Calculated properties

r2SCAN meta-GGA predicts that LuBiO4 (No. 15) has an electron effective mass m* of 0.29 m0.